Calculated properties

Neutral Ag on the Pt site (AgPt) (site 3 of 3) in Pt$_{5}$AgZn$_{4}$ (P4/mmm, tetragonal) (40-atom supercell, referenced to the pure elements) was studied in r²SCAN+SOC (remark: doubtful: it includes the strain energy of another functional's geometry), where its formation enthalpy equals 0.3 eV.
Within r²SCAN, a neutral B vacancy (VB) in MnCo$_{3}$B$_{2}$ (Fmm2, orthorhombic) (36-atom supercell, referenced to the pure elements) (remark: doubtful) is found to have a formation enthalpy of 1.5 eV.